DFT results

RPBE//rev-vdW-DF2 run on SiH3SiH2SiH2(ads) → SiH3SiH2(ads) + SiH2(ads) on CoSi2(111) with Si termination (remark: not checked against measurements; a pose with a barely broken bond is lower; a bond is so stretched that an adsorbate may be little more than its pieces) finished: surface reaction energy ΔE, each adsorbate in its own cell = -0.88 eV
LAK + Landauer transport run on bcc W(110)/melt-quenched TiN/bcc W(110) junction with a TiN thickness of about 10 Å, small samples, N = 3, lowest-energy one taken, film stack named from the bottom layer upward, close-packed directions parallel (remark: the same calculation in r2SCAN missed its lab check on sharp joins of pure metals; a learned potential made the glass; the film is partly ordered) finished: resistance-area product = 4.33 fΩ m², average electron reflection coefficient = 75.2 %, area-normalized Landauer conductance = 0.1736 ×10¹⁵ S/m²
HSE06 ΔSCF on r²SCAN geometries run on amorphous In-Ga-Zn oxide (In:Ga:Zn = 2:3:1), In atom (neighbours O at 2.06, 2.10, 2.14, 2.33 and 2.54 Å; nearest metal Ga at 3.12 Å; 3.83 Å from the defect) at an O vacancy (charge +2; the missing O was bonded to 2 In, 1 Ga and 1 Zn; nearest metals Ga at 1.7 Å, Zn at 2.1 Å, In at 2.4 Å, In at 2.5 Å and In at 3.5 Å) (remark: not checked against measurements; a learned potential made the glass; includes a lasting rearrangement of the glass; without the cell's charged background, about 0.2 eV higher per unit of positive charge) finished: ΔE_B(In 3d) with respect to the pristine-film In average = 0.97 eV
B2GP-PLYP-D3(BJ)//ωB97X-D3(BJ) run on gas-phase dissociative ionization e⁻ + HfMe4 → HfMe3⁺ + CH3 + 2 e⁻ (remark: not checked against measurements) finished: minimum energy thermochemically required for the reaction at 0 K = 9.68 eV
r²SCAN-D4/SMD//B3LYP-D4 run on aqueous cleavage of the Si-Si bond of SiH2-SiH2 in the ring SiH2(SiH2)4 (a cluster model of amorphous silicon) by F⁻, extra explicit waters: 3, etchant: 1 M, mechanism: associative (remark: this method missed its lab check) finished: Δ‡G at 25 °C (greatest increase from the reactants or any preceding local minimum) = 77.4 kJ mol⁻¹, lg(k/s⁻¹) per bond from Eyring theory at 25 °C and c(etchant) = 1 mol/L = -0.8
r²SCAN+rVV10 run on M-phase (P21/c) HfO2 (-111) film with 5 layers of metal ions and vacuum on both sides, peroxide-type oxygen adsorption on both sides, 1 O per side per 44 Å² cell (remark: the same calculation in HSE06 missed its lab check; the k-mesh can miss a band edge) finished: average bulk-referenced IP of the two surfaces = 7.47 eV
RPBE + defect scattering theory run on Ni2Si in Pnma, off-center C on Ni's site, the 4c Ni site whose nearest neighbor is Si at 2.29 Å (remark: not checked against measurements) finished: Tr(Δρ_0)/(3c) (c → 0) = 34.5 μΩ cm per at.%
DFT (r2SCAN) run on H_i in a-Ga-Zn-O (Ga:Zn = 1:2), 156-atom supercell, sample 1 (remark: a learned potential made the glass; the activation energy is too high, to judge by measurements) finished: long-range migration enthalpy E_m from the ground-state site, q = +1 = 1.20 eV
DFT (r2SCAN) run on amorphous In-Ga-Zn oxide (In:Ga:Zn = 2:1:2), In atom (neighbours O at 2.05, 2.13, 2.20 and 2.23 Å; nearest metal Zn at 2.82 Å; 2.13 Å from the defect) with the most spin in its sphere at an O vacancy holding one H (charge 0; as H on metal; the missing O was bonded to 2 In and 1 Zn; nearest metals Zn at 1.8 Å, In at 2.1 Å, In at 2.4 Å, Zn at 2.9 Å and Ga at 3.6 Å) (remark: a learned potential made the glass; this form is never the stable one in HSE06) finished: s contribution to the local spin moment in the PAW sphere = 0.096 electrons, p-orbital spin population in the atom's PAW sphere = 0.085 electrons, d-projected spin population within the atomic PAW sphere = 0.009 electrons
hybrid DFT (HSE06) run on wurtzite cadmium selenide, Ga(Cd) defect, using elemental reference phases for the atomic chemical potentials (remark: not checked against measurements) finished: formation energy (E_F = E_g/2) = -0.30 eV, most stable charge state with the Fermi level at midgap = 1 e, formation energy at the VBM for charge state +1 = -1.09 eV
ωB97X-D3(BJ) run on gaseous SbBr2, name: antimony dibromide finished: zero-point energy = 0.039 eV
ωB97X-D3(BJ) run on intermediate of the gas-phase reaction C6H5NH2 + SiCl(OSiH3)3 → HCl + Si(OSiH3)3(NHC6H5), singlet, whose only reacting bonds are the old H-N and the new Si-N; second reactant: a molecular model of a chloride; surface modeled: silica finished: entropy difference ΔS vs. free reactants (298 K, 1 bar) = -227.9 J/(mol K), overall charge on the first reactant's atoms by Hirshfeld (stockholder) partitioning = 0.35 e
r²SCAN+rVV10 run on single Ru adatom on a free-standing pristine 1T-HfSe2 monolayer, as adsorbed finished: atoms-in-molecules (AIM) charge on Ru = 0.00 e, Hirshfeld spin population of Ru, N↑ − N↓ = 1.53 μ_B, M_tot = 2 μ_B, r_min(Ru–Se) = 2.42 Å, r_min(Ru–Hf) = 2.88 Å
optB86b-vdW on r²SCAN geometries run on Re (rhenium) in P6_3/mmc, #194, Ta dissolved (remark: the same calculation in r2SCAN missed its lab check on differences between solutes) finished: activation energy for vacancy-mediated diffusion at equilibrium, referenced to the most stable site = 4.79 eV
r²SCAN+rVV10 run on 6-cation-layer unsupported (001) slab of anatase TiO2 (space group I41/amd), double-sided adsorption, 3 HCl per side per (2×2) cell of 57 Å² (remark: not checked against measurements; sensitive to the arrangement of H) finished: mean bond length of Cl bound to 1 cation (at the face with the higher vacuum level) = 2.36 Å, mean Bader charge of Cl bound to 1 cation (at the face with the higher vacuum level) = -0.62 e, average M–Cl_2c bond length at the higher-vacuum-level surface = 2.46 Å, average Bader charge of 2-fold cation-coordinated chlorine at the higher-vacuum-level surface = -0.61 e, average M–O_2c bond length at the higher-vacuum-level surface = 1.79 Å, average Bader charge of 2-fold cation-coordinated oxygen at the higher-vacuum-level surface = -1.04 e
DFT (r2SCAN) run on amorphous In-Ga-Zn oxide (In:Ga:Zn = 10:1:1), O atom (bonded to 3 In and 1 Ga; 2.47 Å from the defect) at interstitial H (charge +1; as a hydroxyl; nearest metals In at 2.5 Å, In at 2.6 Å, In at 2.7 Å, In at 2.9 Å and In at 3.1 Å) (remark: not checked against measurements; a learned potential made the glass; includes a lasting rearrangement of the glass; without the cell's charged background, about 0.2 eV higher per unit of positive charge; with the core hole its sign may differ) finished: ΔE_B(O 1s, initial state) with respect to the pristine-film O average = 0.24 eV, initial-state contribution to the O 1s binding energy shift, referenced to the same atom with no defect present = 0.01 eV
binary-encounter-Bethe (BEB) theory on Hartree-Fock orbitals with an ωB97M-V threshold run on gaseous TaCl2I, name: dichloroiodotantalum (remark: not checked against measurements; Hartree-Fock's electronic state may differ from DFT's; a ground state's spin is unsure) finished: 8 eV total electron ionisation (EI) cross-section = 0.0469 Å², 10 eV total electron ionisation (EI) cross-section = 0.312 Å², 12 eV total electron ionisation (EI) cross-section = 1.06 Å², 15 eV total electron ionisation (EI) cross-section = 3.21 Å², 20 eV total electron ionisation (EI) cross-section = 7.24 Å², 30 eV total electron ionisation (EI) cross-section = 11.9 Å²
ωB97M(2) with measured sublimation enthalpies and rev-vdW-DF2's formation energy of the solid run on the reaction 5 NbF5(g) + 37/4 SiHCl3(g) + 37/4 H2(g) → Nb5Si3(s) + 25/4 SiF4(g) + 111/4 HCl(g) (remark: the same calculation in ωB97M-V missed its lab check) finished: ΔH(298 K) of reaction = 2.84 eV
PBEsol on HSE06 geometries run on alpha-quartz SiO2 in P3221, Nb on Si's site, charge 0, spin 1/2, about C2 symmetry finished: net unpaired spin on all niobium atoms combined = 0.72 electrons, net unpaired spin on all oxygen atoms combined = 0.27 electrons, net unpaired spin on all silicon atoms combined = 0.01 electrons
r²SCAN+rVV10//rev-vdW-DF2 run on SiCl2I2* → SiClI2* + Cl* on Ni/Si-terminated NiSi(111) (remark: not checked against measurements) finished: surface reaction energy ΔE, each adsorbate in its own cell = -1.84 eV
CCSD(T)//ωB97X-D3(BJ) run on gas-phase electron-impact dissociative ionization e + RhH(PF3) → RhH⁺ + PF3 + 2e (remark: not checked against measurements) finished: minimum energy thermochemically required for the reaction at 0 K = 10.63 eV
HSE06 (partly with r²SCAN force constants) + T-matrix and Boltzmann transport run on BN in F-43m, Ru on B's site, charge +1, no free-carrier scattering, 1e20 defects/cm³ (remark: the same calculation in r2SCAN missed its lab check on dopants that give free carriers; the defect's scattering is probably a little low; from a small supercell, whose images affect the defect strongly) finished: lattice thermal conductivity at 300 K with a boundary scattering length of 20 nm = 59.1 W m-1 K-1, lattice thermal conductivity at 300 K with a boundary scattering length of 100 nm = 150 W m-1 K-1, lattice thermal conductivity at 300 K with a boundary scattering length of 1000 nm = 261 W m-1 K-1
rev-vdW-DF2 run on C in-diffusion saddle point at the (111)-oriented Ir surface, C at 1.7 at./nm², between its strongest binding sites 0 to 2.15 Å and 2.15 to 4.3 Å under the surface finished: height of C relative to the top atomic plane of the clean surface = -2.31 Å, C–Ir NN distance = 1.84 Å, QTAIM charge of C = -0.41 e
PBE0-D3(BJ) run on gaseous LaCp2(OSiMe3) finished: permanent dipole moment = 0.40 D, ε_HOMO = -6.48 eV, computed HOMO-LUMO energy gap = 5.13 eV, zero-point vibrational energy = 737.1 kJ mol⁻¹, S° at T = 298 K = 636 J/(mol K), harmonic wavenumber of the strongest infrared band = 957 1/cm